Crystal, Symmetry, System, Method, Result
Pt40Cu14Zn2Si8C, Cm, no spin, r2SCAN, atomic volume 14 Å³ per atom
wolframite-type WMgO4 (010) surface, P2/c, -, "HSE06, as a correction to r²SCAN+U", electron affinity (EA) from the HSE06 hybrid functional 3.17 eV; ionization energy (HSE06) 8.03 eV